Computed values

| Compound | Space group | System | Functional | Remark | Result |
|---|---|---|---|---|---|
| Sn3Ge4S3Te4 | Cm | neutral S vacancy (site 1 of 3), 42-atom cell | DFT-PBEsol | - | theoretical gap between filled and empty levels 0.000 eV |
| Al₃CuNi(112̄0) surface | R3m | 4.2-Å-thick slab | DFT-PBEsol | - | surface energy 1.6 J/m² |
| MoWNb | - | film, in (110) orientation,, ~8 Å thick ({10-10} of the parent hexagonal lattice) | MS-PBEl | - | density of states within about 0.2 eV of the Fermi level 0.860 states/eV per atom |
| La₂Be₂O₅ | C2/c | point defect Br_O (site 3 of 4), on 1 of 20 sublattice sites | DFT-PBEsol | - | theoretical widest gap near the Fermi level 3.404 eV; theoretical gap between filled and empty levels 0.163 eV |
| In₃Hg₂ZnP₃S₃ | Cm | - | DFT-HSE06 | - | density 5.568 g/cm³; mean distance to the nearest neighbour 2.456 Å; lattice constant a 7.153 Å; lattice constant b 12.40 Å; lattice constant c 7.133 Å; β of the conventional cell 109.5 ° |
| TiMoCN | P3 | neutral N vacancy, 36-atom cell, from the pure elements | DFT-PBEsol | - | formation energy 2.1 eV |
| RuRhTe4 | P21/c | neutral Ru vacancy, 24-atom cell, from the pure elements | PET-OMat-S (machine-learned potential) | - | formation energy 0.9 eV |
| Pt₃CoSe₈ | R3̄m | atomically thin sheet, layer number N = 1 | DFT-PBEsol | doubtful: it includes the strain energy of another functional's geometry | formation energy -0.3 eV per atom |
| TiCuGe(112̄0) surface | P6₃mc | 6.1-Å-thick slab | DFT-r2SCAN | - | density of states within about 0.2 eV of the Fermi level 0.738 states/eV per atom |
| Ta2Co | I4/mcm | Mo substituting for Co, 1 in 8 | r2SCAN+rVV10 | - | density of states within about 0.4 eV of the Fermi level 0.924 states/eV per atom |
| Al₂Co₂Ir₂MnHf | P4̄m2 | neutral point defect Co_Hf, 32-atom cell, μi = μi(pure element) | DFT (LDA) | doubtful: it includes the strain energy of another functional's geometry | formation energy 3.3 eV |
| Y₃GeC(100) surface | Cmcm | 5.5-Å-thick slab | mBEEF | - | density of states within about 0.4 eV of the Fermi level 0.615 states/eV per atom |
| FeNiB2 | P21/m | (010) surface, 9.0 Å film | MACE-MPA-0 (machine-learned potential) | - | surface energy 2.6 J/m² |
| In₃Pt₇ | P1̄ | point defect Au_Pt (site 1 of 4), on 1 of 21 sublattice sites | WC | doubtful: it includes the strain energy of another functional's geometry | substitution energy 0.3 eV |
| PdRh₂Si₂ | P4/mbm | - | DFT-HSE06 | - | theoretical band gap 0.0 eV |
| Sn₃S₅Se | - | atomically thin sheet | DFT-r2SCAN | - | lattice constant a 6.404 Å; height between the outermost atoms 3.069 Å |